Relaxed structures from a DFT study of randomly placed Cl atoms on Cu sites in CuAl (C2/m); 6.0 per 100 lattice sites, or 12% of the Cu sites

They can include metastable forms, forms that only their symmetry keeps from distorting, and reference structures, such as a clean host or a free molecule. Many lattices were held, and may come from another functional. Learned potentials proposed many of the starting structures, and made any amorphous part.

A periodic cell (100 Al, 12 Cl and 88 Cu atoms), relaxed in PBEsol with the lattice free:
200
Lattice="-1.9295 6.2215 11.7229 4.0551 12.2974 -5.7873 -14.1703 1.9638 -5.7278" pbc="T T T"
Cu -10.071 14.275 -11.415
Al -9.974 10.178 -8.809
Al -9.961 14.45 -8.839
Al -8.231 12.26 -8.688
Al -6.181 14.298 -8.542
Cl -6.462 11.347 -7.248
Cu -10.202 8.18 -7.083
Cu -11.793 10.23 -7.098
Cu -10.06 12.299 -7.061
Cu -11.821 6.099 -6.999
Cu -2.009 13.818 -6.151
Al -12.631 8.15 -5.988
Al -4.13 8.14 -5.814
Cu -8.062 8.234 -5.808
Al -12.694 4.039 -5.676
Al -9.533 6.14 -5.73
Al -6.657 6.193 -5.701
Al -9.575 10.27 -5.665
Al -0.295 12.18 -5.697
Al -9.519 14.37 -5.684
Al -6.481 14.297 -5.584
Cu -8.015 16.37 -5.576
Al -3.981 12.451 -5.509
Cu -8.161 12.411 -5.272
Al -6.805 10.307 -5.161
Cu -10.381 4.02 -4.455
Cu -11.971 6.077 -4.453
Cu -4.239 6.148 -4.495
Cu -11.955 1.98 -4.392
Cu -10.364 8.139 -4.449
Cu -11.916 10.226 -4.41
Cu 0.349 10.255 -4.392
Cu 2.003 12.334 -4.395
Cu -10.344 12.292 -4.287
Cu -10.184 16.308 -4.262
Cu -6.058 4.288 -4.219
Cu -6.008 8.214 -4.235
Cu -4.444 10.344 -4.199
Cu -11.914 14.308 -4.235
Cu -6.045 12.346 -3.993
Cu -4.426 14.304 -3.878
Cu -5.915 16.319 -3.939
Al -2.057 13.365 -3.792
Al -12.81 8.187 -3.354
Al -2.038 10.32 -3.304
Al -1.969 6.226 -3.176
Al -8.206 8.479 -3.227
Al -8.245 4.1 -3.078
Al -10.123 6.097 -2.871
Al -3.987 8.295 -2.876
Al 2.232 10.293 -2.865
Al -8.079 16.418 -2.9
Al -4.053 4.288 -2.823
Al 0.15 12.23 -2.78
Al -8.112 12.295 -2.759
Al -5.953 6.283 -2.659
Al 0.035 8.299 -2.736
Al -10.135 10.248 -2.741
Al -10.016 14.297 -2.735
Al -10.126 18.415 -2.653
Al -6.15 2.466 -2.567
Al -12.091 4.113 -2.59
Al -12.033 12.301 -2.466
Al -4.202 12.293 -2.482
Al -11.983 16.393 -2.455
Al -3.932 16.331 -2.438
Al -6.077 10.225 -2.293
Al -6.149 14.346 -2.213
Cu -2.011 12.231 -1.588
Cl -11.443 7.951 -1.494
Cu -8.275 2.06 -1.441
Cu -3.804 2.203 -1.407
Cu -2.045 4.221 -1.435
Cu -2.053 8.232 -1.45
Cu 2.487 12.335 -1.402
Cu -14.189 4.109 -1.318
Cu -3.672 6.291 -1.322
Cl -7.859 7.079 -1.257
Cu -10.015 4.178 -1.243
Cu -8.278 10.261 -1.158
Cu -8.284 14.312 -1.067
Al -1.062 14.365 -1.055
Cu -9.846 16.363 -1.095
Cu -8.256 18.47 -1.121
Cu -3.667 10.325 -1.038
Cu -9.904 12.234 -1.028
Cu -3.739 14.27 -0.881
Al -1.187 10.265 -0.408
Cu 0.298 12.317 -0.336
Al -1.495 1.999 -0.189
Cu 0.166 8.259 -0.193
Al -1.352 6.234 -0.083
Cu 0.259 16.151 -0.142
Cu 0.013 4.109 -0.025
Al -4.132 4.182 0.002
Al -4.52 8.203 -0.027
Al 1.716 10.315 -0.01
Al 1.839 14.293 0.017
Cl -6.273 4.944 0.092
Al -7.481 16.413 0.065
Cu -6.079 10.181 0.221
Al -7.522 12.237 0.228
Cu -12.089 12.251 0.2
Al -10.648 14.315 0.234
Cu -12.064 16.384 0.191
Al -4.565 16.383 0.235
Al -10.587 18.437 0.167
Al -8.145 3.745 0.258
Al -13.648 6.115 0.294
Al -10.589 10.147 0.312
Cu -6.112 14.344 0.303
Al -4.623 12.29 0.365
Al -10.586 6.027 0.559
Cu -12.142 8.043 0.719
Al -13.377 10.209 0.694
Al -7.243 8.1 0.828
Cu -2.058 15.529 0.817
Cu -3.692 1.968 1.123
Cu -2.127 8.452 1.197
Cu -2.165 4.105 1.4
Cu -3.529 6.319 1.378
Cu 2.293 16.24 1.437
Cu -8.201 18.425 1.446
Cu -8.341 10.189 1.502
Cl -1.162 12.274 1.485
Cu -8.336 14.246 1.507
Cu -9.87 16.39 1.51
Cu -3.964 10.29 1.56
Cu -9.96 12.259 1.594
Cu -9.933 8.165 1.732
Cu -4.021 14.33 1.693
Cu -14.406 8.206 1.88
Cu -8.378 6.126 1.978
Al 0.016 15.614 2.225
Al 0.07 8.877 2.259
Al 0.065 3.885 2.543
Al -5.889 19.078 2.532
Cl -5.706 3.404 2.714
Al -1.407 6.179 2.742
Al -3.473 16.491 2.742
Al -4.251 8.255 2.783
Al -6.08 13.943 2.82
Al -7.719 16.218 2.79
Al -6.104 6.484 2.892
Al -6.097 10.229 2.91
Al -12.041 12.276 2.868
Al -2.122 2.138 2.979
Al -2.015 10.359 3.021
Al -12.026 8.224 3.102
Al -8.118 12.156 3.137
Al -13.947 14.344 3.069
Al 0.379 12.428 3.165
Al -2.092 14.286 3.171
Cl -0.035 17.763 3.248
Al -14.045 10.355 3.283
Al -3.959 12.244 3.291
Al -10.106 14.322 3.255
Al -2.29 18.718 3.349
Al -3.763 4.869 3.37
Al -8.251 8.315 3.376
Al -10.11 10.285 3.365
Al -10.224 6.114 3.479
Cl -5.555 17.11 3.777
Cl 0.014 7.601 4.347
Cu -1.594 4.191 4.44
Cu -7.933 14.28 4.426
Cl -2.82 8.62 4.528
Cu -0.001 10.471 4.542
Cu -0.031 14.432 4.548
Cu -7.937 6.189 4.62
Cu -6.123 12.198 4.59
Cu -1.679 16.412 4.647
Cu -13.906 8.208 4.683
Cu -12.16 10.282 4.682
Cu -1.773 12.27 4.739
Cu -6.317 8.237 4.801
Cu -7.84 10.316 4.851
Al -5.802 5.369 5.433
Cl -4.13 15.398 5.566
Al -2 6.039 5.962
Cu -10.047 6.179 5.978
Al -11.513 8.226 6.005
Cu -10.06 10.321 6.026
Cu -3.986 12.26 5.97
Al 0.644 12.407 6.011
Al 0.696 16.49 6.004
Al -5.417 10.221 6.092
Al -2.124 14.364 6.055
Al -8.579 8.31 6.19
Cl -4.163 6.759 6.291
Al -2.584 10.312 6.339
Cu -7.686 6.222 7.117
Cu -0.146 10.36 7.215
Cu -1.74 12.423 7.397
Cu 0.049 14.448 7.413
Cu -1.699 8.325 7.517
Cu -6.318 8.392 7.487
Al -3.94 8.721 8.45
Al -1.816 10.469 9.15
Al -2.031 6.771 9.427

A periodic cell (100 Al, 12 Cl and 88 Cu atoms), relaxed in PBEsol with the lattice free:
200
Lattice="10.1467 -6.0984 -5.6821 -4.0819 -12.316 5.6943 -10.5097 -2.1224 -11.5198" pbc="T T T"
Cl -1.567 -8.519 -15.674
Al -2.61 -6.196 -14.26
Al -2.565 -10.295 -14.165
Al -4.447 -8.235 -14.11
Al -0.037 -8.24 -13.88
Cu -0.671 -6.06 -12.943
Cu -6.615 -4.185 -12.87
Cu -0.645 -10.35 -12.77
Cu -6.571 -8.25 -12.782
Cu -2.201 -12.364 -12.737
Cu -2.24 -8.191 -12.635
Cu 1.494 -10.111 -11.582
Al -9.05 -4.144 -11.581
Al -2.993 -14.383 -11.484
Cu -4.436 -12.334 -11.507
Al -5.868 -6.225 -11.459
Cu -4.463 -4.208 -11.473
Cu -4.519 -16.413 -11.392
Al -5.942 -14.345 -11.388
Al 0.132 -12.321 -11.437
Al -5.862 -10.288 -11.388
Cu -4.427 -8.226 -11.392
Al -2.994 -10.291 -11.349
Al -2.932 -6.168 -11.348
Al 3.262 -8.456 -11.164
Al -0.021 -8.206 -11.225
Cl 0.518 -5.81 -10.546
Cu -0.604 -14.396 -10.255
Cu -6.729 -12.316 -10.179
Cu -0.712 -10.337 -10.169
Cu -6.704 -4.223 -10.162
Cu -6.738 -16.468 -10.118
Cu -2.333 -16.366 -10.128
Cu -8.34 -14.366 -10.136
Cu -2.26 -12.373 -10.108
Cu -6.646 -8.263 -10.097
Cu -8.361 -6.236 -10.075
Cu -8.594 -2.104 -10.097
Cu -8.334 -10.273 -10.046
Cu -2.22 -8.3 -10.022
Cu 4.025 -6.429 -9.778
Al 1.48 -10.629 -9.102
Al 1.706 -14.412 -8.945
Al -4.387 -12.212 -8.944
Al -4.395 -8.529 -8.887
Al -1.754 -6.2 -8.897
Al -4.486 -4.052 -8.908
Al -4.495 -16.283 -8.838
Al -10.506 -10.262 -8.833
Al -10.533 -6.24 -8.833
Al -2.748 -18.34 -8.699
Al -0.36 -16.37 -8.688
Al 6.199 -6.583 -8.655
Al -6.602 -2.126 -8.732
Al -6.516 -14.314 -8.57
Al -0.391 -12.435 -8.572
Al -6.404 -6.263 -8.643
Al 1.81 -6.312 -8.604
Al -2.344 -14.393 -8.472
Al -6.476 -10.322 -8.541
Al -8.687 -4.286 -8.538
Al -8.584 -16.361 -8.412
Al -8.511 -8.278 -8.384
Al -0.179 -8.324 -8.411
Al -8.501 -12.223 -8.31
Al -2.348 -10.34 -8.312
Cl 3.225 -9.491 -8.135
Al -0.751 -3.933 -8.111
Cl -3.797 -6.058 -7.753
Al 4.03 -7.39 -7.532
Cu -4.414 -14.179 -7.374
Cu -6.556 -4.12 -7.337
Cu 1.643 -16.358 -7.196
Cu -10.808 -12.307 -7.195
Cu -12.395 -10.26 -7.16
Cu -10.666 -8.279 -7.153
Cu -6.389 -16.446 -7.101
Cu -0.054 -14.43 -7.118
Cu -6.052 -12.267 -7.089
Cu -0.077 -10.365 -7.068
Cu 7.9 -6.124 -7.078
Cu 1.758 -4.215 -7.091
Cu -4.779 -2.439 -7.056
Cu 1.572 -12.323 -7.041
Cu -4.465 -10.224 -7.041
Cu -6.205 -8.275 -7.034
Cu -0.064 -6.151 -7.005
Cl -1.384 -18.23 -6.605
Cu 6.215 -8.073 -6.614
Al -7.387 -6.211 -6.228
Al -4.222 -16.121 -5.878
Al -10.66 -14.479 -5.856
Cu -2.343 -14.496 -5.907
Al -13.135 -12.342 -5.915
Al -9.979 -10.375 -5.88
Al 2.289 -6.272 -5.868
Al -6.374 -14.33 -5.809
Al -0.79 -12.453 -5.765
Al -6.962 -10.353 -5.839
Cu -2.238 -10.275 -5.784
Cu -8.498 -8.323 -5.786
Al 2.334 -14.362 -5.739
Al -3.728 -12.385 -5.71
Cu 3.938 -12.284 -5.657
Al 2.471 -10.215 -5.667
Al -0.661 -8.269 -5.659
Cu 4.042 -4.116 -5.726
Cl -8.557 -13.695 -5.59
Al 5.361 -10.177 -5.608
Al -3.736 -8.177 -5.603
Al -3.35 -4.038 -5.604
Al -0.467 -16.215 -5.475
Al 5.663 -6.038 -5.471
Al -0.541 -4.043 -5.504
Cu -2.029 -6.182 -5.411
Cu 3.908 -8.037 -5.195
Cu -4.508 -2.187 -4.606
Cu -10.929 -12.308 -4.488
Cu 0.104 -10.441 -4.515
Cu -6.206 -8.37 -4.456
Cl -6.11 -5.376 -4.516
Cu 1.838 -4.128 -4.451
Cu 1.73 -16.539 -4.384
Cu -6.37 -16.32 -4.386
Cu 1.773 -12.294 -4.388
Cu -5.998 -12.224 -4.418
Cu 6.209 -12.235 -4.435
Cu -4.397 -10.287 -4.365
Cu 7.857 -10.112 -4.397
Cu 1.581 -8.28 -4.367
Al -2 -1.958 -4.426
Cu 0.209 -6.154 -4.329
Cu 6.133 -8.226 -4.146
Cu -4.019 -6.086 -4.051
Cu -4.605 -14.401 -4.02
Al -8.3 -11.575 -3.933
Al -2.358 -15.402 -3.593
Al 3.92 -17.112 -3.488
Al -2.162 -10.702 -3.379
Cl -0.409 -14.017 -3.171
Al 2.541 -6.217 -3.203
Al 3.907 -12.143 -3.096
Al 2.095 -14.421 -3.003
Al -7.07 -14.075 -3.019
Al 4.111 -4.004 -3.043
Al -4.218 -8.241 -2.864
Al -1.986 -6.033 -2.889
Al 2.025 -2.179 -2.901
Al -4.199 -12.338 -2.765
Al 1.931 -10.141 -2.785
Al 4.161 -8.303 -2.766
Al -6.275 -10.159 -2.662
Al -4.199 -3.786 -2.693
Al 6.054 -10.357 -2.576
Al -0.041 -16.86 -2.502
Cl -1.706 -3.453 -2.486
Cl -1.672 -8.587 -2.45
Al 0.379 -4.602 -2.379
Al -0.071 -11.861 -2.316
Al 0.357 -7.552 -2.271
Al -6.368 -6.767 -2.344
Al 5.993 -13.51 -2.234
Cu -9.543 -12.511 -2.225
Cu -3.488 -14.361 -1.564
Cu 2.251 -16.392 -1.438
Cu -4.052 -10.223 -1.439
Cu -4.077 -6.035 -1.444
Cu 3.88 -10.26 -1.278
Cu 3.711 -14.105 -1.197
Cu 2.14 -12.177 -1.232
Cu -2.334 -12.112 -1.151
Cu 2.351 -8.193 -1.08
Cu 2.381 -4.08 -1.147
Cl -6.126 -13.144 -0.962
Al -8.26 -12.408 -0.184
Cu -6.286 -10.207 -0.156
Al -1.564 -6.056 -0.17
Al -1.513 -2.136 -0.181
Al 4.44 -16.295 -0.141
Al -1.405 -14.338 -0.119
Al -4.582 -8.202 -0.117
Al 1.417 -14.314 -0.006
Cu -0.036 -12.242 0.118
Al 1.371 -10.178 0.142
Al -1.608 -10.11 0.108
Al 1.508 -6.1 0.083
Cu 0.023 -4.08 0.147
Cu 0.038 -8.086 0.164
Al -4.281 -11.736 0.396
Cu -3.65 -14.231 0.976
Cu -2.189 -8.026 1.282
Cu 2.084 -16.287 1.375
Cu -2.114 -12.279 1.476
Al 0.084 -12.217 2.697
Al -2.168 -10.15 2.728
Cl -4.481 -9.587 2.671
Al -1.945 -6.072 2.755
Al -4.264 -12.809 2.906
Cu -1.986 -12.289 4.053
Cu -4.068 -12.223 5.285

A periodic cell (100 Al, 12 Cl and 88 Cu atoms), relaxed in PBEsol with the lattice free:
200
Lattice="8.1635 8.2822 5.8236 7.9994 -0.0603 -11.6354 -8.1249 12.2918 -5.6886" pbc="T T T"
Cu -0.171 12.284 -17.045
Al -0.077 11.835 -14.732
Al 2.461 14.419 -14.293
Al 4.073 16.456 -14.312
Al 2.014 10.151 -14.208
Cl 0.521 13.867 -13.401
Cu 4.039 5.97 -13.055
Cu 5.773 4.063 -12.963
Cu -0.189 10.118 -12.956
Cu 4.266 10.231 -12.966
Cu -1.938 12.099 -13.008
Cu 5.918 12.344 -12.968
Cu 6.031 16.435 -12.905
Cu 4.424 14.376 -12.825
Al 6.586 10.189 -11.848
Al 3.446 12.349 -11.792
Cl 1.58 15.956 -11.766
Al 6.456 2.012 -11.652
Al 3.601 8.057 -11.732
Cu 2.035 10.222 -11.697
Al 0.41 12.179 -11.656
Cu 7.889 4.176 -11.585
Al 6.283 6.135 -11.575
Al 0.601 8.101 -11.598
Al 6.676 14.353 -11.571
Al 3.792 16.374 -11.496
Al 6.659 18.466 -11.468
Cu 8.091 8.225 -11.435
Cu 5.865 8.204 -10.422
Cu 5.843 12.27 -10.359
Cu -0.248 10.087 -10.343
Cu 4.206 10.129 -10.345
Cu 5.795 3.993 -10.2
Cu -1.789 12.215 -10.231
Cu 4.17 14.31 -10.191
Cu 5.916 16.419 -10.24
Cu 4.133 18.426 -10.15
Cu -0.242 14.219 -10.009
Al 1.792 5.316 -9.396
Cl 9.345 12.572 -9.369
Al -4.049 11.713 -9.275
Al 1.939 9.883 -9.166
Al 3.411 12.163 -9.166
Al 8.055 4.446 -9.1
Al 6.367 10.109 -9.06
Al 0.557 12.19 -9.037
Cl 3.52 6.772 -8.934
Al 8.038 7.992 -8.926
Al 8.07 16.515 -8.872
Al 6.042 1.889 -8.769
Al 5.851 6.207 -8.843
Al 3.911 3.748 -8.651
Al 0.045 8.009 -8.693
Al 2.027 14.463 -8.732
Al 6.086 14.48 -8.732
Al -2.086 10.034 -8.581
Al 11.813 12.245 -8.584
Al 0.038 16.424 -8.615
Al 5.946 18.352 -8.571
Al 3.998 16.388 -8.439
Al 10.105 6.23 -8.332
Al 10.011 14.7 -8.313
Al 10.035 9.835 -8.216
Al 7.408 12.306 -8.226
Al 4.081 8.932 -8.08
Cl -4.243 13.695 -8.093
Al -1.722 13.579 -7.994
Cu 6.173 4.099 -7.55
Cl 4.876 12.215 -7.41
Cu 1.839 4.032 -7.335
Cu 7.819 6.126 -7.201
Cu 6.252 8.196 -7.154
Cl -0.442 11.022 -7.222
Cu 0.277 6.052 -7.105
Cu 12.387 6.164 -7.061
Cu 14.027 8.189 -7.079
Cu 7.871 10.148 -7.112
Cu -4.079 10.174 -7.135
Cu 12.298 10.286 -7.086
Cu 1.923 16.448 -7.068
Cu 1.76 8.399 -7.032
Cu 1.977 12.459 -6.991
Cu 7.784 14.417 -7.022
Cu 6.252 16.388 -6.98
Cu 0.328 14.41 -6.828
Al 2.953 1.963 -6.366
Cu 4.145 4.197 -6.286
Al 5.791 1.957 -6.053
Al 2.537 6.204 -6
Al 5.617 10.255 -5.913
Cu 10.024 14.263 -5.924
Al 5.547 6.191 -5.834
Cu 10.065 6.176 -5.767
Al -3.431 8.113 -5.759
Al -0.508 8.121 -5.758
Al 8.547 8.14 -5.79
Al 11.542 8.19 -5.82
Cu 10.031 10.226 -5.753
Cu 4.141 20.48 -5.845
Cu 4.002 8.235 -5.719
Al 2.513 10.292 -5.67
Al 8.45 12.263 -5.738
Cu 4.062 16.478 -5.668
Al 2.536 18.518 -5.708
Al 5.577 18.453 -5.724
Al -3.445 12.209 -5.645
Al 11.603 12.36 -5.646
Cu -1.978 14.362 -5.601
Al 2.616 14.436 -5.614
Al 5.486 14.381 -5.557
Al -0.554 16.455 -5.631
Al 7.458 4.112 -5.52
Cu -2.048 10.074 -5.453
Cu 3.959 12.308 -5.3
Al -0.679 12.361 -5.183
Cu -4.322 14.317 -4.734
Cu 13.889 8.167 -4.452
Cu 7.714 10.235 -4.483
Cu 12.243 10.174 -4.468
Cu 7.806 14.357 -4.455
Cu 0.243 6.06 -4.41
Cu 1.716 8.14 -4.418
Cu -4.281 10.204 -4.395
Cu 1.731 12.359 -4.366
Cu 1.841 16.474 -4.401
Cl 3.003 3.958 -4.322
Cu 7.807 6.214 -4.348
Cu 6.101 8.138 -4.317
Cu -5.869 12.298 -4.286
Cu 6.164 12.342 -4.251
Cu 6.242 16.402 -4.305
Cu 0.213 18.477 -4.307
Cu 0.248 10.236 -4.209
Cu 0.201 14.481 -4.232
Al -2.089 5.367 -3.492
Al 5.323 10.207 -3.283
Al 10.129 6.212 -3.175
Al 3.869 7.883 -3.185
Al 10.014 10.225 -3.241
Cl 5.753 3.616 -3.087
Al -1.943 10.592 -3.08
Al -1.946 14.409 -3.062
Al 4.096 16.354 -3.028
Al 1.832 2.251 -2.922
Al 8.096 8.32 -2.922
Al 2.405 10.325 -2.913
Al 4.077 12.57 -2.895
Al 12.095 8.17 -2.75
Al -3.847 8.27 -2.809
Al -3.979 12.367 -2.844
Al 2.073 14.474 -2.758
Al 2.076 18.478 -2.782
Cl -1.527 7.542 -2.651
Al 7.874 12.111 -2.672
Al 0.044 4.124 -2.565
Al 1.688 6.385 -2.467
Al 0.127 12.405 -2.484
Al 6.139 14.39 -2.536
Al 0.117 16.454 -2.537
Al 3.89 4.624 -2.39
Al 6.102 6.603 -2.335
Al 0.246 8.934 -2.16
Cl 1.252 0.202 -1.659
Cu 10.023 8.126 -1.509
Cu 8.349 6.106 -1.339
Cu 2.282 12.401 -1.212
Cu 3.966 14.41 -1.222
Cu 2.369 16.559 -1.164
Cu 3.928 6.472 -1.054
Cl 6.038 10.275 -1.099
Cu 2.095 4.033 -1.001
Cu 2.358 8.326 -1.028
Cu 8.734 10.255 -1.043
Cu 3.719 10.411 -0.904
Al 7.703 8.202 -0.106
Cu 0.074 12.362 -0.03
Cu 6.175 14.255 -0.027
Al 1.66 14.456 0.073
Cu 0.134 16.465 0.106
Al 4.651 4.19 0.206
Cu 6.132 6.286 0.173
Al 1.53 10.36 0.224
Al 7.75 12.319 0.2
Al 1.447 6.221 0.307
Al 4.716 8.362 0.345
Al 1.602 18.508 0.268
Al 4.427 12.42 0.368
Al 1.253 2.181 0.517
Cu 9.963 8.471 1.043
Cu 8.183 10.288 1.407
Cu 3.885 6.215 1.505
Cu 2.246 16.458 1.537
Cu 2.256 4.188 1.558
Cu 2.217 8.246 1.584
Cu 3.791 10.287 1.627
Cu 3.877 14.526 1.557
Al 7.696 8.276 2.614
Al 6.077 10.476 2.693
Al 6.203 6.112 2.774
Al 4.227 8.233 3.005
